First-principles data

SevenNet-l3i5 (machine-learned potential) gives Ga₄AlAs₄Sb (space group R3m) an arithmetic mean of the Voigt and Reuss shear moduli of 27.32 GPa, a Hill Young's modulus E_H of 70.72 GPa, a C11 of 98.75 GPa, a C12 of 40.28 GPa, a C13 of 34.52 GPa and a C33 of 99.90 GPa.
PET-OMat-S (machine-learned potential) gives Cd₄AsSe₂I (space group I4̄) a cell volume per atom of 32 A^3/atom.
r²SCAN gives the (10-11) surface of Cu7In6 (space group R-3m) (8.9 Å film) a γ_surf of 0.7 J/m2.
LDA+SOC gives the (010) surface of Ga (space group Cmcm) (8.0 Å film) a density of states within about 0.2 eV of the Fermi energy of 0.514 states/eV per atom.
HSE06 predicts that neutral Ga_As (next to 1 Al and 3 Ga) in Ga₂Al₄As₃Sb₃ (space group P3m1) (48-atom supercell) (remark: doubtful: the moment doesn't fit the electron count, so bands are partly filled on this k-mesh) has a total spin magnetic moment of the cell of 1 Bohr magnetons and a maximum local spin moment of 0.166 Bohr magnetons.
HISS gives a sheet of Cu2TeBr6 (space group R-3) (2 layers) a calculated E_g^dir of 2.993 eV and a harmonic average of the effective mass of holes over crystal directions of 2.342 m0.
r²SCAN gives Al_Ni in Mg₂Ni₃B (space group R3̄m) (site fraction 1/12) a density of states within about 0.4 eV of the Fermi energy of 0.393 states/eV per atom.
PBE0-1/3 predicts that P_Cu in delafossite YCuO₂ (space group R3̄m) (site fraction 1/13) has a calculated largest gap near E_F of 3.509 eV, a calculated HOMO-LUMO energy gap ΔE_HL of 3.509 eV, a total spin magnetic moment of the cell of 2 Bohr magnetons and a maximum local spin moment of 0.645 Bohr magnetons. When undoped YCuO2 (phase not stated) is measured, the optical gap is 3.5 eV.
GGA-PBEsol predicts that N_B in manganese diboride (space group P6/mmm) (site fraction 1/16) has a density of states within about 0.4 eV of the Fermi energy of 0.371 states/eV per atom, a total spin magnetic moment of the cell of 0.000 Bohr magnetons and a maximum local spin moment of 2.115 Bohr magnetons.
GGA-PBEsol gives SrNiAs₂ (space group Cmcm) a bulk modulus K of 82 GPa.
r²SCAN gives H_O in zircon-type lutetium orthovanadate (site fraction 1/24) a total spin magnetic moment of the cell of 1 Bohr magnetons and a maximum local spin moment of 0.690 Bohr magnetons.
HISS predicts that Ca2LaCu (space group P4mm) has a density of states within about 0.4 eV of the Fermi energy of 0.856 states/eV per atom.
GGA-PBEsol gives a (112̄0)-oriented surface of Rb₄BeP₂ (space group R3̄m) (film thickness 14.4 Å) a γ_surf of 0.3 J/m2.
r²SCAN+rVV10 predicts that a (112̄0)-oriented surface of NiCuAl₃ (space group R3m) (film thickness 6.9 Å) (remark: doubtful) has a density of states within about 0.2 eV of the Fermi energy of 0.447 states/eV per atom.
r²SCAN gives a (110)-oriented film of Ca₅ZnIn₄ (~8 Å thick) a density of states within about 0.2 eV of the Fermi energy of 0.653 states/eV per atom.
r²SCAN gives W substituting for Hf in HfFe4Al (space group F-43m) (1 in 4) a ΔE_sub of 1.3 eV.
MACE-MPA-0 (machine-learned potential) gives neutral v_Sn (site 1 of 5) in Sn₅C₃Ge₂ (space group P3m1) (30-site supercell, all Δμ = 0 relative to the elemental phases) an E_f of 4.0 eV.
MACE-MPA-0 (machine-learned potential) gives Sr₃Zn₂Ga (space group P3̄m1) a formation enthalpy of -0.3 eV atom⁻¹.
r²SCAN+rVV10 gives perovskite NaOsO₃ a density of states within about 0.4 eV of the Fermi energy of 0.606 states/eV per atom.
vdW-DF3-opt2 predicts that a (101̄0)-oriented surface of PbAl₂ZrO₆ (space group P3̄m1) (film thickness 11.9 Å) has a calculated E_g^dir of 1.975 eV.
GGA-PBEsol predicts that a (100)-oriented surface of Sr₂RuCuO₆ (space group I4/m) (film thickness 7.9 Å) has a density of states within about 0.2 eV of the Fermi energy of 0.389 states/eV per atom and a spin polarization around the Fermi energy of -1.77 %.
PET-OMat-S (machine-learned potential) gives Au substituting for Pt in LaIrPtGa2 (space group Cmme) (1 in 6) a ΔE_sub of 0.8 eV.
GGA-PBEsol gives Nb substituting for Sn (next to 4 S and 2 Te) in a sheet of Sn2S3Te (1 in 12) (remark: doubtful) a ΔE_sub of -0.9 eV.
HSE06+D3 predicts that ScSiTe₃ (space group P3̄1m) has a cell volume per atom of 31 A^3/atom.
MACE-MPA-0 (machine-learned potential) gives a (110)-oriented surface of RhNiCuGa (space group F4̄3m) (film thickness 10.2 Å) a γ_surf of 1.5 J/m2.
r²SCAN gives a (112̄0)-oriented surface of Mg₄IrPdIn₂ (space group P6̄m2) (film thickness 6.9 Å) (remark: doubtful) a density of states within about 0.2 eV of the Fermi energy of 0.578 states/eV per atom.
PET-OMat-S+D3(BJ) (machine-learned potential) predicts that AlGa₅N₅P (space group P1) has a cell volume per atom of 13 A^3/atom.
r²SCAN+rVV10+SOC gives a (100)-oriented surface of CaCu₂GeSe₄ (space group I4̄2m) (film thickness 9.1 Å) (remark: doubtful: it includes the strain energy of another functional's geometry) a γ_surf of 0.8 J/m2.
SevenNet-0 (machine-learned potential) gives a (110)-oriented surface of RuRh₂NiAl₄ (space group P4mm) (film thickness 8.4 Å) a γ_surf of 1.7 J/m2.
rev-vdW-DF2 predicts that a sheet of CoCrS2Br2 (space group P21/m) (2 layers) has a net magnetic moment μ of 0.5 μ_B/atom.
GGA-PBEsol predicts that I_S in braggite PdPt₃S₄ (site fraction 1/16) has a calculated largest gap near E_F of 0.219 eV and a calculated HOMO-LUMO energy gap ΔE_HL of 0.000 eV.
r²SCAN gives neutral Cuᵢ in K₄CdBr₆ (space group R3̄c) (44-site supercell, all Δμ = 0 relative to the elemental phases) an E_f of 3.0 eV.